Simulation summary

Formula, Symmetry, System, Method, Formation energy [eV]
β-FeSe, P4/nmm, "neutral Fe vacancy, Fe-rich", r2SCAN+rVV10, 0.43